First-principles data

Calculations on Cu migration by the vacancy mechanism in Nb (space group Im-3m) (path: the lowest for long-range travel, on Nb's site, paired with a vacancy of Nb) with RPBE (remark: an unconfirmed saddle; the same calculation in PBEsol missed its lab check) yield a volume of migration, defined as +∂Em/∂p of 2.3 Å3, a lowest slope of migration energy vs. tensile biaxial strain in the (110) plane among hop orientations of -54 meV/%, a strain derivative of the migration barrier for biaxial strain in the (110) plane (tensile positive), maximum over orientations of 30 meV/% and a strain coefficient of the migration energy under uniaxial tension along [100] of -7 meV/%. Calculations on vacancy-assisted diffusion of substitutional Ti on W sites in tungsten (path: the lowest for long-range travel) with GGA-PBEsol (remark: a rival form or path lies close; this method missed its lab check) yield a volume of migration, defined as +∂Em/∂p of 1.0 Å3, a lowest slope of migration energy vs. tensile biaxial strain in the (110) plane among hop orientations of -84 meV/%, a strain derivative of the migration barrier for biaxial strain in the (110) plane (tensile positive), maximum over orientations of 36 meV/%, a lowest (signed) strain coefficient of the migration energy among orientations, under uniaxial tension along [100] of -12 meV/% and an upper limit over orientations of the slope of hopping barrier versus tensile strain, uniaxial loading along [100] of -3 meV/%. With GGA-PBEsol, we obtain for Pᵢ diffusion in bromellite (beryllia) (path: the lowest for long-range travel, charge -1) (remark: a rival form or path lies close; not checked against measurements) a volume of migration, defined as +∂Em/∂p of 1.3 Å3, a strain derivative of the migration barrier for biaxial strain in the (001) plane (tensile positive) of -69 meV/%, a lowest (signed) strain coefficient of the migration energy among orientations, under uniaxial tension along [100] of -64 meV/% and an upper limit over orientations of the slope of hopping barrier versus tensile strain, uniaxial loading along [100] of -4 meV/%. With r²SCAN, we obtain for Inᵢ diffusion in monoclinic hafnium dioxide (space group #14) (path: the lowest for long-range travel within one plane, charge +3) (remark: a rival form or path lies close; not checked against measurements) a volume of migration, defined as +∂Em/∂p of 11.0 Å3, a strain derivative of the migration barrier for biaxial strain in the (001) plane (tensile positive) of -11 meV/% and a strain coefficient of the migration energy under uniaxial tension along [100] of -71 meV/%. With r²SCAN, we obtain for Sᵢ diffusion in silicon (path: the lowest for long-range travel, charge 0) (remark: this method missed its lab check) a volume of migration, defined as +∂Em/∂p of -0.7 Å3, a lowest slope of migration energy vs. tensile biaxial strain in the (001) plane among hop orientations of -99 meV/%, a strain derivative of the migration barrier for biaxial strain in the (001) plane (tensile positive), maximum over orientations of 213 meV/%, a lowest (signed) strain coefficient of the migration energy among orientations, under uniaxial tension along [110] of -50 meV/% and an upper limit over orientations of the slope of hopping barrier versus tensile strain, uniaxial loading along [110] of 131 meV/%. With HSE, we obtain for Feᵢ diffusion in diamond (carbon) (path: the lowest for long-range travel, charge 0) (remark: a rival form or path lies close; the same calculation in r2SCAN missed its lab check) a volume of migration, defined as +∂Em/∂p of 1.7 Å3, a strain derivative of the migration barrier for biaxial strain in the (001) plane (tensile positive) of -88 meV/%, a lowest (signed) strain coefficient of the migration energy among orientations, under uniaxial tension along [110] of -185 meV/% and an upper limit over orientations of the slope of hopping barrier versus tensile strain, uniaxial loading along [110] of 98 meV/%. With GGA-PBEsol, we obtain for vacancy-assisted diffusion of substitutional P on Si sites in C54 titanium disilicide (path: the lowest for long-range travel along one line) (remark: a rival form or path lies close; not checked against measurements) a volume of migration, defined as +∂Em/∂p of 1.6 Å3, a strain derivative of the migration barrier for biaxial strain in the (001) plane (tensile positive) of -24 meV/% and a strain coefficient of the migration energy under uniaxial tension along [100] of -35 meV/%. Calculations on Ag migration by the vacancy mechanism in α-Ti (space group P63/mmc) (path: the lowest for long-range travel within one plane, on Ti's site, paired with a vacancy of Ti) with GGA-PBEsol (remark: a rival form or path lies close; this method missed its lab check) yield a volume of migration, defined as +∂Em/∂p of 0.7 Å3, a strain derivative of the migration barrier for biaxial strain in the (001) plane (tensile positive) of -33 meV/%, a lowest (signed) strain coefficient of the migration energy among orientations, under uniaxial tension along [100] of -51 meV/% and an upper limit over orientations of the slope of hopping barrier versus tensile strain, uniaxial loading along [100] of 73 meV/%.